We ran LAK ΔSCF on r2SCAN geometries on an O atom (neighbours Zn at 1.91 Å (which has 4 O), In at 2.06 Å (5 O), In at 2.10 Å (5 O); 2.82 Å from the defect) at interstitial H (charge -1; as H on metal; nearest metals Zn at 1.6 Å, In at 2.0 Å, Ga at 2.9 Å, Ga at 3.1 Å and In at 3.3 Å) in low-density a-InGaZnO4 (ρ = 5.24 g/cm³) (remark: not checked against measurements; a learned potential made the glass; usually not the lowest form at this charge; without the cell's charged background, about 0.2 eV higher per unit of positive charge) and found that its O 1s binding energy relative to the average for oxygen in the defect-free film is -1.51 eV.